Calculated properties

monoclinic Cu2NiAsO6 (space group C2/c) by r²SCAN+U => formation energy -1.02 eV/atom
rhombohedral RbTl2InBr6 (space group R-3) by r²SCAN+rVV10 => formation energy -1.17 eV/atom
tetragonal CeIr4B4 (space group P42/n) by DFT (r2SCAN) => formation energy -0.63 eV/atom
tetragonal Tl5Hg2I4Br5 (space group I4/mcm) by r²SCAN+rVV10 => formation energy -0.73 eV/atom
orthorhombic ScAsTe (space group Pnma) by DFT (r2SCAN) => formation energy -1.10 eV/atom
trigonal Sc3SeBr4Cl3 (space group P3m1) by r²SCAN+rVV10 => formation energy -2.13 eV/atom
rhombohedral MnCr3Te8 (space group R-3m) by r²SCAN+rVV10 => formation energy -0.37 eV/atom
monoclinic Sc2Ti3TaN6 (space group C2/m) by DFT (r2SCAN) => formation energy -1.91 eV/atom